DFT results

According to GGA-PBEsol, tetragonal ordered Zr₀.₅Ti₀.₅N (P4/mmm) ((110) plane strained biaxially by -1%) has a DOS near EF (about ±0.2 eV) of 0.393 states/eV per atom, a mean carrier speed at the Fermi energy of 7.668 10⁵ m/s, a strain-induced change in total energy of 4.854 meV per atom and a half-trace of the in-plane stress tensor (compression negative) of -7.234 GPa.
At the rSCAN level, orthorhombic ordered Zr₀.₅Ti₀.₅Si₂ (F222) (+1.6% uniaxial deformation along [010]) shows a DOS near EF (about ±0.2 eV) of 0.337 states/eV per atom.
At the DFT-LDA level, orthorhombic ordered Si₀.₅Sn₀.₅ (Ama2) (remark: doubtful) shows a DOS near EF (about ±0.2 eV) of 0.058 states/eV per atom.
According to r2SCAN+D3(BJ), hexagonal ReS₄Ti (P-6m2) (constrained to the WReS₄ lattice) has a DOS near EF (about ±0.2 eV) of 0.495 states/eV per atom, a spin polarization near EF of 56.94 % and a maximum local spin moment of 0.428 μB.